Simulation summary

vdW-DF2 gives an Au2Ti(101) slab in I4/mmm (thickness t = 15.8 Å) a net magnetic moment of 0.19 μB per atom.
PBEsol predicts that PtNi3V2Si6 in Fmm2 has a net magnetic moment of 0.04 μB per atom.
PBEsol+SOC gives CoUPb2O6 in Fm-3m (remark: doubtful) a net magnetic moment of 0.09 μB per atom.
r2SCAN gives the (010) surface of Ti5TaCo6 in Cmmm (18.8 Å film) (remark: doubtful) a net magnetic moment of 0.39 μB per atom.
r2SCAN gives the (11-20) surface of Cr2MoVN4 in P-6m2 (6.9 Å film) (remark: doubtful) a net magnetic moment of 0.68 μB per atom.
HSE12s predicts that a Cu2NiIr(110) slab in P4mm (thickness t = 3.7 Å) has a net magnetic moment of 0.63 μB per atom.
HSE06 predicts that a CuPt4Co3(110) slab in P4/mmm (thickness t = 9.5 Å) (remark: doubtful: the cells may be in different spin or electronic states, so their differences needn't come from the stated change) has a net magnetic moment of 1.05 μB per atom.
r2SCAN gives AuCu3Co3Sc2 in Cm a net magnetic moment of 0.38 μB per atom.
r2SCAN+rVV10 predicts that a Bi2MnMgS4Br2(010) slab in C2/m (thickness t = 7.8 Å) (remark: not the ground state) has a net magnetic moment of 0.50 μB per atom.
r2SCAN gives a (0001)-oriented slab of Co2Fe2Ge (thickness t ≈ 12 Å (ordered-cell indices), Ni substitution at the outermost Fe sites) a net magnetic moment of 1.44 μB per atom.
PBEsol predicts that the (10-11) surface of Fe8Al3 in R-3m (6.9 Å film) has a net magnetic moment of 1.63 μB per atom.
rMS-RPBEl predicts that an AlFeMnMo(110) slab in F-43m (thickness t = 6.1 Å) has a net magnetic moment of 0.65 μB per atom.
PBEsol gives a V5Se2S2(001) slab in C2/m (thickness t = 6.4 Å) a net magnetic moment of 0.24 μB per atom.
PBEsol gives a Pt5Co4Fe(110) slab in Pmmm (thickness t = 4.3 Å) a net magnetic moment of 1.35 μB per atom.
HSE06 gives a (001) film of Fe2AgS3 (about 11 Å thick, with Te for the outermost S) a net magnetic moment of 0.83 μB per atom.
r2SCAN predicts that Ni5Co in P4/mmm has a net magnetic moment of 0.91 μB per atom.